First-principles data

According to r2SCAN0, Ga2Ge2TeS [#10] (remark: doubtful: it includes the strain energy of another functional's geometry) has an alloy formation enthalpy from the R-3m parent compounds GaGeTe and GaGeS of -2.712 meV atom⁻¹.